{"formula": "NaZnCl3", "sg": "#148", "xc": "GGA-PBEsol", "bulk modulus [GPa]": 33}
{"formula": "SbOCl2Br", "sg": "C2/m", "xc": "rVV10", "bulk modulus [GPa]": 23}
{"formula": "Cs2Sr2SbAs", "sg": "#99", "xc": "PET-OMAD-S (machine-learned potential)", "bulk modulus [GPa]": 17}
{"formula": "V2MoRu", "sg": "#225", "xc": "GGA-PBEsol", "bulk modulus [GPa]": 265}
{"formula": "Ti2MoNbRu4", "sg": "P4/mmm", "xc": "GGA-PBEsol", "bulk modulus [GPa]": 252}
{"formula": "Y2Au2Ga", "sg": "#65", "xc": "MACE-MPA-0 (machine-learned potential)", "bulk modulus [GPa]": 72}
{"formula": "PdNiSn4", "sg": "#123", "xc": "GGA-PBEsol", "bulk modulus [GPa]": 93}
{"formula": "In4Ga3P3As4", "sg": "#160", "xc": "PET-OMat-S (machine-learned potential)", "bulk modulus [GPa]": 56}
{"formula": "Au2GeSb", "sg": "#166", "xc": "GGA-PBEsol", "bulk modulus [GPa]": 101}
{"formula": "ScHfP2", "sg": "#123", "xc": "BEEF-vdW", "bulk modulus [GPa]": 123}
{"formula": "Ti3Ir2PdGaAl2", "sg": "#38", "xc": "GGA-PBEsol", "bulk modulus [GPa]": 182}
{"formula": "Be2Br3I", "sg": "Cm", "xc": "PET-MAD-S 1.6+D3(BJ) (machine-learned potential)", "bulk modulus [GPa]": 10}